formula	case	theory	remark	mean nearest-neighbour distance of tellurium [Å]	shortest bond length around Te [Å]	maximum nearest-neighbour distance of Te [Å]	Te offset from the regular lattice position [Å]	average first-shell distance around the replaced atom in the undoped lattice [Å]
Si$_3$Ge:Te (P-4m2, [Te] = 3.8×10²⁰ cm⁻³, 1.04% of Si sites)	chemically ordered alloy, neutral supercell dopants, site coordinated by 2 Si + 2 Ge, host r2SCAN lattice constants, mm2 site symmetry	r2SCAN	not checked against measurements; another form is close in energy, and other methods may prefer it	2.673	2.635	2.712	0.01	2.379